Computed values

r2SCAN gives rhombohedral Sb2Te3 (R-3m) a calculated largest spacing between adjacent energy levels near the Fermi level of 0.352 eV and a calculated energy gap between occupied and unoccupied states of 0.352 eV. Experimentally, it has a band gap of 0.3 eV (tetradymite, 298 K).
PBEsol gives PbGe₃(112̄0) (P3m1, #156) (6.3 Å thin film) an electronic density of states near the Fermi level (within about 0.2 eV) of 0.469 states/eV per atom.
PET-OMAD-S (machine-learned potential) gives Zn₃CuAg (P3m1, #156) an elastic stiffness coefficient c44 of 24.10 GPa.
HSE06 gives LiSbTe₂(101̄0) (P3̄m1, #164) (11.1 Å thin film) a conduction band minimum below the vacuum level of 4.04 eV.
PBEsol predicts that InGa3AlBP6 (P1) (remark: doubtful) has a total (electronic + ionic) dielectric constant of 12.8.
PBEsol gives the (11-20) surface of wurtzite ZnSe (P63mc) (6.0 Å film) a calculated energy gap of 2.31 eV. When bulk ZnSe (wurtzite, P63mc) is measured, the band gap is 2.8 eV (0 K, direct).
PBE gives hcp Ag(0001) (7.2 Å thin film) (remark: doubtful) an electronic density of states near the Fermi level (within about 0.2 eV) of 0.307 states/eV per atom.
LAK gives Sn₂Nb₂ZrTa₃ (Pmm2, #25) (remark: doubtful: it includes the strain energy of another functional's geometry) an enthalpy of mixing ΔH_mix from the Pmm2 end members Ta₃Nb₃Sn₂ and Ta₃Zr₃Sn₂ of 23.41 meV per atom.
PBE+D3(BJ) predicts that silicon replacing bismuth in a sheet of BiTeI (in-plane strain ε_xx = ε_yy = +0.75%, 8.33% Si) (remark: doubtful) has an ionization potential (IP) of 5.20 eV.
RPBE gives MoWSi₄(100) (C2/m, #12) (15.6 Å thin film) an electronic density of states near the Fermi level (within about 0.2 eV) of 0.274 states/eV per atom.
HSE06 gives the (100) surface of Pb6S3SeTe2 (C2/m) (13.2 Å film) an ionization potential (IP) of 5.00 eV.
PBE gives VTiO₄(100) (Cmmm, #65) (6.4 Å thin film) a maximum spin magnetic moment on a single atom of 0.940 μ_B.
r2SCAN predicts that a sheet of PtSn₂SSe₅ (Cm, #8) (1 layer thick) (remark: doubtful) has a conduction band minimum below the vacuum level of 4.57 eV.
PBEsol gives the (11-20) surface of Hg2SSe (P3m1) (8.5 Å film) an ionization potential (IP) of 5.53 eV.
r2SCAN predicts that Li(110) (Im3̄m, #229) (4.9 Å thin film) has a calculated energy gap of 0.00 eV. In experiments on bulk Li (bcc, Im-3m), the band gap is 0 eV (a metal, no gap).
PBE gives Cd substituting for Al in B2 IrAl (Pm-3m) (1 in 16) an electronic density of states near the Fermi level (within about 0.4 eV) of 0.198 states/eV per atom.